At the r²SCAN level, the (103) LiBe$_2$BO$_4$ surface in I$\bar{4}$, no. 82 shows a surface energy γ of 1.44 J/m².

At the RPBE level, the (001) Fe$_3$Pt surface in P4/mmm, no. 123 (slab: large) shows an energy of hydrogen adsorption with the revised Perdew–Burke–Ernzerhof (RPBE) functional of -0.26 eV, an energy of nitrogen adsorption with the revised Perdew–Burke–Ernzerhof (RPBE) functional of -1.17 eV and a RPBE adsorption energy difference E$_{ads}$(H) − E$_{ads}$(N) of 0.92 eV.

According to r²SCAN+U, HgMnTe$_3$O$_{12}$ in R$\bar{3}$, no. 148 has an average volume per atom of 11.8 Å3/atom.

According to r²SCAN, the (10$\bar{1}$0) Ag$_3$Al$_2$C surface in P6$_3$/mmc, no. 194 has a surface energy γ of 1.01 J/m².